At the SCAN level, the (110) surface of zinc-blende BeS in F-43m (10.3 Å film) shows an ionisation energy of 6.80 eV.

At the PBEsol level, rhombohedral PbCdTe2(11-20) in #166 (d_slab = 6.6 Å) shows an ionisation energy of 4.62 eV.

According to LDA, a two-dimensional (2D) nanosheet of hexagonal WSTe in #186 (1-layer) (remark: doubtful) has an ionisation energy of 4.64 eV.

At the HSEsol level, a two-dimensional (2D) nanosheet of MoO3-II in #11 (3L) shows an ionisation energy of 9.63 eV. Experiment gives MoO3 (Pnma) an ionisation energy of 9.5 eV.